Formula & Space group & System & Method & Remark & Result \\
\hline
rhombohedral Ba$_{2}$BiTaO$_{6}$ & - & Bi-site Li (LiBi), substitution level 1/4 & DFT (PBEsol) & doubtful: the moment doesn't fit the electron count, so bands are partly filled on this k-mesh & total spin moment m$_{s}$ of the cell 1 Bohr magnetons; highest spin magnetic moment among all atomic sites 0.056 Bohr magnetons \\
(11$\bar{2}$0)-oriented SnSi$_{3}$CGe$_{3}$ surface & R3m & thickness t = 9.6 Å & r2SCAN meta-GGA & - & ⟨d$_{NN}$⟩ 2.222 Å; vertical distance between the film's topmost and bottommost nuclei 8.611 Å; minimum interatomic distance 1.767 Å \\